Simulation summary

When Fe5Mn5Si6 in Amm2 is calculated with r²SCAN, the density is 6.24 g/cm³, the energy above competing phases is 10 meV/atom, the cohesive energy is 4.56 eV/atom and the states at Fermi level is 0.55 per eV per atom.

When RbSr2CmSn12O16 in P3 is calculated with r²SCAN, the formation energy is -1.78 eV/atom.

We ran an estimate of Ce³⁺'s light (r2SCAN+U ΔSCF and a learned potential's force constants, scaled to measurement) on SrMg2Al2N4 in P4/m (site: Sr2) and found that its estimated energy of Ce³⁺'s 5d-4f emission is 2.06 eV.

We ran r2SCAN+D4 on AsTe4Ti in Cm and found that its mean surface energy of the equilibrium shape is 0.26 J/m², its share of the equilibrium shape on its main form of face is 37 %, its flatness of the equilibrium shape is 1.66, its elongation of the equilibrium shape is 1.42, its sphericity of the equilibrium shape is 0.83 and its formation energy of a 5 nm particle is -0.322 eV per atom.

We ran r²SCAN on RbVF6 in R-3 and found that its volume is 15.1 Å³/atom.

We ran r²SCAN on the BeN4Si2Zn (100) surface in Pc and found that its surface energy is 2.31 J/m2.

We ran r2SCAN+rVV10 on Ag2As2Ba4SSe in P-3m1 and found that its bulk modulus is 49 GPa.

We ran r²SCAN on Ba3CaMgN6Si2 in P-1 and found that its shear modulus is 35 GPa and its Young's modulus is 92 GPa.

When Cd4GdHg6LiSe8Te4 in P1 is calculated with HSE06, the calculated band gap is 1.08 eV.

When CrVO4-type gallium(III) phosphate (ion: Cu, by: interstitial, directions: 1) is calculated with r2SCAN (on a learned potential's structures, which DFT didn't relax again where its forces were small, with any size correction from that potential's own relaxations), the migration barrier for interstitial Cu along the easiest path is 1.37 eV.

When Ba2K2O3 in R-3m is calculated with G₀W₀@r2SCAN, the calculated band gap by G0W0 is 4.27 eV.

We ran the study of adsorption in HSE06+D4 (starting from r2SCAN's structures) on the ordered Ge0.25Si0.75 (100) surface in I-42d and found that its adsorption energy of O by HSE06+D4 is -1.36 eV, its adsorption energy of S by HSE06+D4 is -1.50 eV and its adsorption energy of O less that of S by HSE06+D4 is 0.15 eV.

We ran r2SCAN+U+rVV10 on O6TeW in Pn-3 and found that its density is 6.87 g/cm³ and its energy above competing phases is 31 meV/atom.

We ran r²SCAN on B8FNSc6 in P3m1 and found that its mean surface energy of the equilibrium shape is 1.05 J/m², its share of the equilibrium shape on its main form of face is 70 %, its flatness of the equilibrium shape is 4.68, its elongation of the equilibrium shape is 1, its sphericity of the equilibrium shape is 0.64 and its formation energy of a 5 nm particle is -1.139 eV per atom.

We ran r²SCAN on the Au3Co2Ta3 (001) surface in P2/m and found that its adsorption energy of whole H2O in r2SCAN is -0.24 eV.

When Mo2NaO5 in C2/m is calculated with r2SCANh, the density is 5.23 g/cm³ and the energy above competing phases is 163 meV/atom.

When Ru2Nb3O10 in P42/mnm is calculated with SCAN, the formation energy is -2.34 eV/atom.

When the (11-23) surface of CdAl4As4S in R3m is calculated with r²SCAN (remark: may be polar), the surface energy is 0.89 J/m2.

We ran r²SCAN on Ni4Pt2W3 in P21/m and found that its bulk modulus is 289 GPa.

When O20Sr19 in P4/nnc is calculated with HSE06, the calculated band gap is 4.71 eV.

When the (01-16) surface of Ni2AlSi3 in P-3m1 (no spin) is calculated with r²SCAN, the work function is 4.64 eV.

When Au6Bi4FeHgSb12 in R-3 is calculated with r²SCAN, the density is 9.85 g/cm³, the energy above competing phases is 68 meV/atom, the cohesive energy is 2.70 eV/atom and the states at Fermi level is 0.39 per eV per atom.

When N5Pa4Zr in I4/m is calculated with PBEsol, the formation energy is -1.78 eV/atom.

When the (112) surface of D022 TaPt3 in I4/mmm is calculated with r²SCAN, the surface energy is 2.06 J/m2.

We ran r²SCAN on Hg3Nb4Re4Ti4 in I4/mmm and found that its formation energy is -0.26 eV/atom.

We ran r²SCAN on the As2Ca9S6 (301) surface in Pnma (remark: may be polar) and found that its surface energy is 0.81 J/m2.

When Bi2MoO6 in C2 is calculated with r2SCAN+D4, the formation energy is -1.74 eV/atom.

We ran r²SCAN on Hf8N16NdSc7 in R-3m and found that its shear modulus is 176 GPa and its Young's modulus is 422 GPa.

We ran r²SCAN on LuN3W in C2/c and found that its volume is 14.1 Å³/atom.

When Hf2Ta2Ni4ZnSn3 in P-42m is calculated with r²SCAN, the formation energy is -0.39 eV/atom.

When the C3La2N6 (100) surface in C2/m is calculated with r²SCAN, the surface energy is 0.43 J/m2.

We ran PBEsol on Hf2HgBBi2 in C2/m and found that its net magnetic moment is 0.00 μB/atom.